First-principles data

TiCo6Si2Ge4 (P-6m2)
functional: LDA (VWN)
remark: doubtful: it includes the strain energy of another functional's geometry
formation energy referenced to the P6/mmm phases of TiCo6Ge6 and TiCo6Si6: -1.503 meV per atom